Computed values

| Formula | Symmetry | Case | Theory | Remark | Result |
|---|---|---|---|---|---|
| WNbZr$_{10}$ | No. 2 | - | HSE06 | doubtful: it includes the strain energy of another functional's geometry | formation enthalpy 0.12 eV per atom |
| FeMn$_{2}$Sr$_{3}$O$_{9}$ | No. 156 | - | MACE-MPA-0 (machine-learned potential) | - | stiffness matrix element C44 79.87 GPa; ν$_{VRH}$ 0.243; v$_{L}$ (polycrystal) 6.711 km s⁻¹; aggregate shear-wave velocity V$_{S}$ 3.908 km s⁻¹; Debye temperature (elastic) 566.0 K |
| GaPd$_{5}$Zr | No. 123 | +2% axial strain in the [001] direction | AM05 | - | N(E) within ~0.2 eV of E$_{F}$ 0.187 states/eV per atom |
| Ag$_{3}$Co$_{3}$W$_{2}$ | No. 38 | at a pressure of 7.5 GPa | EAM (force field) | doubtful: it relaxed to a cell whose proportions differ from the given one's by over 8% | mean atomic volume 14.0 A^3/atom |
| CoGe$_{2}$ | No. 12 | at the lattice parameters of RuGe$_{2}$ | r2SCAN | - | N(E) within ~0.2 eV of E$_{F}$ 0.506 states/eV per atom |
| Al4NP2As | P3m1 | - | SCAN0 | - | theoretical energy band gap 1.41 eV |
| Na5AuAs2 | R-3m | - | GW (G₀W₀@HSE06) | - | theoretical energy band gap 1.11 eV |
| Pb2Te5 | C2/m | - | HLE17 | - | theoretical energy band gap 0.67 eV |
| NbU$_{2}$ | No. 139 | - | WC | - | N(E) within ~0.2 eV of E$_{F}$ 2.320 states/eV per atom; avg. Fermi velocity v$_{F}$ 2.051 10⁵ m/s |
| CuPt$_{5}$ | No. 189 | applied [0001]–[1-100] shear of +1.8% | HSE06 | - | theoretical energy band gap 0.00 eV |
| Ni$_{2}$Sc$_{7}$Te$_{2}$ | No. 44 | -3% axial strain in the [100] direction | SevenNet-l3i5 (machine-learned potential) | - | strain energy 2.631 meV/atom; tension-positive uniaxial stress -1.319 GPa |
| Ni$_{2}$ZrAs$_{2}$ | No. 139 | at the lattice parameters of ZrNi$_{2}$P$_{2}$ | MS-PBEl | - | R at 589 nm 55.56 %; optical constant n at 589 nm 2.983; extinction coefficient κ (λ = 589 nm) 3.315; optical constant n at 193 nm 2.203; extinction coefficient κ (λ = 193 nm) 2.288 |
| InCo$_{4}$Sc$_{5}$ | No. 123 | - | r2SCAN | - | bulk modulus K 92 GPa |
| ScZrP2 | R-3m | - | HSE06 | - | theoretical energy band gap 0.00 eV |
| MgCdSnPbS4 | I-4 | - | HSE06 | - | formation enthalpy -0.62 eV per atom |
| AlBa$_{2}$O$_{4}$ | No. 139 | - | HSE06 | without LO-TO splitting | highest phonon wavenumber at q = 0 (without LO–TO splitting) 497 cm⁻¹ |